Simulation summary

Cl-transfer step from adsorbed Al(CH3)Cl2 to the Mo(110) surface, Al(CH3)Cl2* → Al(CH3)Cl* + Cl* by RPBE//rev-vdW-DF2 (remark: no saddle, as the path falls straight to the products; a reactant or product has no intact minimum; further bonds break past the saddle) → peak energy of the proposed reaction pathway with respect to the gaseous reactant -1.16 eV
the reaction Al(CH3CH(CH3)O)(CH3)2* → Al(CH3CH(CH3)O)(CH3)* + CH3* on Al-terminated Al3Ti(110) by optB88-vdW//rev-vdW-DF2 (remark: the same calculation in rev-vdW-DF2 missed its lab check; no saddle, as the path falls straight to the products; a reactant or product has no intact minimum) → peak energy of the proposed reaction pathway with respect to the gaseous reactant -1.90 eV